First-principles data

4H-SiC in P63mc, Be on Si's site next to Cl on C's site, on the hexagonal site of C and the quasi-cubic site of Si, net spin 0 μB at charge +1 and 1 μB at charge 0, in a metastable form at charge +1 / HISS (remark: such values missed their lab check) / ΔE_rel at q = +1, initial geometry q = 0: 0.81 eV / HR factor, q = +1, starting at the q = 0 geometry: 14 / effective phonon frequency ħΩ for charge state +1 in the +1/0 configuration coordinate diagram: 53 meV / ΔE_rel at q = 0, initial geometry q = +1: 0.56 eV / HR factor, q = 0, starting at the q = +1 geometry: 10 / effective phonon frequency ħΩ for charge state 0 in the +1/0 configuration coordinate diagram: 50 meV
hexagonal GaN, native N interstitial paired with a Sc dopant on a Ga site, net spin moment: 1 μB for charge 0, 0 μB for charge -1 / HISS (remark: such values missed their lab check) / ΔE_rel at q = 0, initial geometry q = -1: 1.09 eV / HR factor, q = 0, starting at the q = -1 geometry: 36 / effective phonon frequency ħΩ for charge state 0 in the 0/-1 configuration coordinate diagram: 27 meV / ΔE_rel at q = -1, initial geometry q = 0: 0.91 eV / HR factor, q = -1, starting at the q = 0 geometry: 18 / effective phonon frequency ħΩ for charge state -1 in the 0/-1 configuration coordinate diagram: 46 meV
HfZrO₄ in Pc, monoclinic, Ag dopant on a Hf site, net spin moment: 0 μB for charge -1, 1 μB for charge -2 / r2SCAN (remark: such values missed their lab check) / ΔE_rel at q = -1, initial geometry q = -2: 0.81 eV / HR factor, q = -1, starting at the q = -2 geometry: 17 / effective phonon frequency ħΩ for charge state -1 in the -1/-2 configuration coordinate diagram: 40 meV / ΔE_rel at q = -2, initial geometry q = -1: 0.96 eV / HR factor, q = -2, starting at the q = -1 geometry: 20 / effective phonon frequency ħΩ for charge state -2 in the -1/-2 configuration coordinate diagram: 40 meV
HfO₂ in Pca2₁, orthorhombic, In dopant on a Hf site, net spin moment: 1 μB for charge -2, 0 μB for charge -3 / HSE06 (remark: one charge is never the lowest (negative U); the same atoms are lower as another defect; such values missed their lab check) / ΔE_rel at q = -2, initial geometry q = -3: 1.52 eV / HR factor, q = -2, starting at the q = -3 geometry: 73 / effective phonon frequency ħΩ for charge state -2 in the -2/-3 configuration coordinate diagram: 18 meV / effective phonon frequency ħΩ for charge state -3 in the -2/-3 configuration coordinate diagram: 22 meV / emission FWHM at 0 K for hole capture in charge state -3: 0.50 eV
diamond cubic Si in Fd3̄m, cubic, O at an interstitial site paired with a substitutional Pt impurity, net spin moment: 0 μB for charge 0, 1 μB for charge -1 / HISS (remark: such values missed their lab check) / ΔE_rel at q = 0, initial geometry q = -1: 0.14 eV / HR factor, q = 0, starting at the q = -1 geometry: 6.8 / effective phonon frequency ħΩ for charge state 0 in the 0/-1 configuration coordinate diagram: 20 meV / ΔE_rel at q = -1, initial geometry q = 0: 0.13 eV / HR factor, q = -1, starting at the q = 0 geometry: 6.8 / effective phonon frequency ħΩ for charge state -1 in the 0/-1 configuration coordinate diagram: 19 meV
alpha-quartz SiO₂, B at an interstitial site, total magnetic moment 0 μB for q = -1 and 1 μB for q = -2, metastable configuration at q = -2 / HSE06 (remark: such values missed their lab check) / ΔE_rel at q = -1, initial geometry q = -2: 1.30 eV / HR factor, q = -1, starting at the q = -2 geometry: 42 / effective phonon frequency ħΩ for charge state -1 in the -1/-2 configuration coordinate diagram: 25 meV / ΔE_rel at q = -2, initial geometry q = -1: 1.28 eV / HR factor, q = -2, starting at the q = -1 geometry: 34 / effective phonon frequency ħΩ for charge state -2 in the -1/-2 configuration coordinate diagram: 30 meV
alpha-Al₂O₃, vacant O site paired with an Y dopant on an Al site, total magnetic moment 0 μB for q = +2 and 1 μB for q = +1, metastable configuration at q = +2 / HISS (remark: such values missed their lab check) / ΔE_rel at q = +2, initial geometry q = +1: 1.48 eV / HR factor, q = +2, starting at the q = +1 geometry: 23 / effective phonon frequency ħΩ for charge state +2 in the +2/+1 configuration coordinate diagram: 57 meV / ΔE_rel at q = +1, initial geometry q = +2: 1.46 eV / HR factor, q = +1, starting at the q = +2 geometry: 22 / effective phonon frequency ħΩ for charge state +1 in the +2/+1 configuration coordinate diagram: 58 meV
anatase TiO₂, Co dopant on a Ti site, net spin moment: 2 μB for charge +1, 1 μB for charge 0 / HSE06 (remark: the same atoms are lower as another defect; from an extrapolated curve; such values missed their lab check) / ΔE_rel at q = +1, initial geometry q = 0: 1.21 eV / HR factor, q = +1, starting at the q = 0 geometry: 32
InGaZnO₄ in P2/m, monoclinic, vacant In site paired with a Sn dopant on a Ga site, ordered cation arrangement, at the In site with 6 O nearest neighbours, mean distance 2.19 Å, net magnetization 2 μB in charge state 0 and 1 μB in charge state -1 / HSE06 (remark: one charge is never the lowest (negative U); the same atoms are lower as another defect; such values missed their lab check) / ΔE_rel at q = 0, initial geometry q = -1: 0.97 eV / HR factor, q = 0, starting at the q = -1 geometry: 30 / effective phonon frequency ħΩ for charge state 0 in the 0/-1 configuration coordinate diagram: 27 meV / ΔE_rel at q = -1, initial geometry q = 0: 1.18 eV / HR factor, q = -1, starting at the q = 0 geometry: 33 / effective phonon frequency ħΩ for charge state -1 in the 0/-1 configuration coordinate diagram: 32 meV